Simulation summary

Sn3C2Ge (P3m1) by PBE → computed band-gap energy 0.00 eV